DFT results

r²SCAN+D3(BJ) gives a freestanding sheet of WSSe [Pnma, no. 62] (3-layer) (remark: doubtful) a me* of 0.58 m₀.

r²SCAN+D3(BJ) gives TaS₂H [R3m, no. 160] a me* of 0.66 m₀.

HSE gives MgCdZn2Te4 [P3m1] a me* of 0.13 m₀.

r²SCAN+rVV10 predicts that HfMo2O8 [P-3m1] has a me* of 0.91 m₀.

vdW-DF gives RbAg2AuSe2 [C2/m] (remark: doubtful: it relaxed to a cell whose proportions differ from the given one's by over 8%) a me* of 0.36 m₀.

r²SCAN predicts that MgBeSnPbP₄ [I4̄, no. 82] has a me* of 0.33 m₀.

GGA-PBEsol gives K₃RbCu₂Au₂Cl₄Br₈ [P4̄m2, no. 115] (remark: doubtful: two programs disagree under PBEsol) a me* of 0.18 m₀.

DFT-LDA predicts that a freestanding sheet of GeI₂ (germanium(II) iodide) [R3̄m, no. 166] (2-layer) has a me* of 0.22 m₀.

GLLB-SC gives TlHBr₂ [I4/mcm, no. 140] a me* of 0.36 m₀.

rSCAN gives Cs₂SnCl₄I₂ [I4/mmm, no. 139] a me* of 0.50 m₀.

mBEEF predicts that HfGeO4 [I41/amd] has a me* of 0.48 m₀.

rVV10 predicts that MgMoO₄ (magnesium molybdate) [C2/c, no. 15] has a me* of 2.46 m₀.